DFT results

DFT (r2SCAN) run on Zr2PtIn (P4/mmm) finished: N(EF) = 0.69 per eV per atom
DFT (r2SCAN) run on HfTa2Si (No. 63) finished: N(EF) = 0.54 per eV per atom
DFT (r2SCAN) run on LiCaPb (P-6m2) finished: N(EF) = 0.33 per eV per atom
DFT (r2SCAN) run on MoRhPd2 (P4mm) finished: N(EF) = 0.81 per eV per atom
DFT (r2SCAN) run on PdAuF4 (No. 15) finished: N(EF) = 0.31 per eV per atom
DFT (r2SCAN) run on La2Rh3ZnGa4 (No. 115) finished: N(EF) = 0.70 per eV per atom
DFT (r2SCAN) run on Ti2PdPtZn4 (No. 115) finished: N(EF) = 0.44 per eV per atom
DFT (r2SCAN) run on Ti4Cr2C3P3 (No. 15) finished: N(EF) = 0.42 per eV per atom
DFT (r2SCAN) run on Ti5Ta2Nb5 (No. 12) finished: N(EF) = 1.35 per eV per atom
DFT (r2SCAN) run on SrPdGa (P63/mmc) finished: N(EF) = 0.61 per eV per atom
DFT (r2SCAN) run on BaRh6B4 (No. 191) finished: N(EF) = 0.26 per eV per atom
DFT (r2SCAN) run on Sr2Pd4CuSi3 (P-4m2) finished: N(EF) = 0.48 per eV per atom
r2SCAN+rVV10 run on Y4CuAt5 (No. 12) finished: N(EF) = 0.32 per eV per atom
DFT (r2SCAN) run on YCuZnGa2 (No. 119) finished: N(EF) = 0.32 per eV per atom
DFT (r2SCAN) run on Sc3CoB7 (No. 63) finished: N(EF) = 0.34 per eV per atom
DFT (r2SCAN) run on La2Ni2Ga (No. 127) finished: N(EF) = 0.69 per eV per atom
DFT (r2SCAN) run on V2GaC (No. 194) finished: N(EF) = 0.58 per eV per atom
DFT (r2SCAN) run on In3Sn2Bi (No. 11) finished: N(EF) = 0.45 per eV per atom
DFT (r2SCAN) run on Pd5Pt3 (No. 119) finished: N(EF) = 1.54 per eV per atom
DFT (r2SCAN) run on Rh2Pd13 (No. 2) finished: N(EF) = 0.98 per eV per atom
DFT (r2SCAN) run on Y3FeZn (No. 12) finished: N(EF) = 0.73 per eV per atom
DFT (r2SCAN) run on ScTiNiIr (No. 216) finished: N(EF) = 0.60 per eV per atom
DFT (r2SCAN) run on CaYGa (No. 194) finished: N(EF) = 0.12 per eV per atom
DFT (r2SCAN) run on Sc3Zn2Ga4 (C2/m) finished: N(EF) = 0.47 per eV per atom
DFT (r2SCAN) run on Ti3Ni4Ga2 (P-3m1) finished: N(EF) = 0.71 per eV per atom
DFT (r2SCAN) run on ZrIrIn5 (No. 123) finished: N(EF) = 0.42 per eV per atom
r2SCAN+rVV10 run on Ba8Ag3Au (R-3m) finished: N(EF) = 0.73 per eV per atom
DFT (r2SCAN) run on Co5RuGa6 (No. 65) finished: N(EF) = 0.21 per eV per atom
DFT (r2SCAN) run on Hf3Rh2Pd2 (No. 12) finished: N(EF) = 0.49 per eV per atom
DFT (r2SCAN) run on La6RuZn2 (No. 38) finished: N(EF) = 1.02 per eV per atom
DFT (r2SCAN) run on V8Ga (No. 69) finished: N(EF) = 1.01 per eV per atom
DFT (r2SCAN) run on La2Mg4FePt (No. 38) finished: N(EF) = 0.50 per eV per atom